First-principles data

Calculations on HfZr2Pt4Bi4 [Fmm2] with MACE-MPA-0+D3(BJ) (machine-learned potential) yield a volume of 24 Å³/atom. Calculations on Ba3Hf2S7 [I4/mmm] (shear strain of +2.4% between the [110] and [001] directions) with HSE06 yield a calculated band gap of 1.5 eV. Calculations on GaIn2N4Sc [Cmmm] with HLE16 yield a calculated band gap of 1.4 eV. With RPA@PBEsol, we obtain for CoFe2Ni [P4/mmm] (remark: doubtful: it includes the strain energy of another functional's geometry) an energy of formation of 0.0 eV/atom. Calculations on Cu4Zn2SiGeSe6Te2 [Pm] (+3.6% shear strain between [010] and [100]) with HSE06 yield a calculated smallest direct gap of 0.882 eV, an energy relative to the unstrained cell of 3.118 meV/atom and a shear stress of 1.195 GPa. Calculations on BiSSn [C2/m] with vdW-DF-cx yield a density of states within about 0.2 eV of the Fermi level of 0.250 states/eV per atom. Calculations on AlCo2Cu [P4/mmm] with r2SCAN (remark: doubtful: it includes the strain energy of another functional's geometry) yield an energy of formation of -0.1 eV/atom. Calculations on YScNb3C4 [Cm] (+2.4% biaxial strain in the (001) plane) with r2SCAN yield a lattice constant a of 10.92 Å, a lattice constant b of 3.286 Å, a lattice constant c of 8.047 Å, a density of 6.044 g/cm³, a mean distance to the nearest neighbour of 2.194 Å and a shortest distance from Sc to its first shell of neighbours of 2.277 Å.